We ran Stillinger-Weber (force field) on Zn5Se3Te2 (#44) and found that its V/N is 25.0 Å³ per atom.
We ran PET-OMAD-S (machine-learned potential) on β-NaFeO2-type ZnGeN2 (sheared by +4.5% between the [001] and [010] axes) and found that its strain energy is 5.907 meV/atom and its shear stress σs is 3.712 GPa.